Within rev-vdW-DF2//r2SCAN+rVV10, the etch step *MoOF3 + *F → MoOF4(g) (the Mo is an adatom, and takes F from the terrace) on Mo(110) with 8.0×10¹⁴ F/cm² on its terrace (1.12 nm² surface cell) (remark: not checked against measurements; the reference surface isn't in its lowest form) is found to have an E_rxn to the isolated products of 3.25 eV, a reaction energy to the adsorbed products, before desorption of 0.33 eV and a ΔE_des of the gaseous product of 2.92 eV.
The reaction [C5H6O2]H* + Ru(dmpd)2 → [C5H6O2]Ru(dmpd)* + Hdmpd (Ru(dmpd)2 = bis(2,4-dimethylpentadienyl)ruthenium) at a full inhibitor layer of acetylacetone (enol) (bound by Hacac → C5H7O2* + ½ H2; 2.5 per nm²), less one molecule per cell, on clean Ru(0001) (1.57 nm² supercell) was studied in rev-vdW-DF2//r2SCAN+rVV10 (remark: not checked against measurements), where its energy of the adsorbed products relative to the separated reactants equals 0.21 eV and its ΔE, separated reactants → separated products equals 0.11 eV.